Simulation summary

Task: estimate the PBEsol result for scheelite-type zirconium silicate (at 5 gigapascals).
Answer: total (electronic + ionic) dielectric constant 15.4
When ZrSiO4 (zircon, I41/amd) at ambient pressure is measured, the static permittivity is 12 (293 K).

Task: estimate the PBEsol result for MgZn2C3N6 (C2/m).
Answer: total (electronic + ionic) dielectric constant 14.2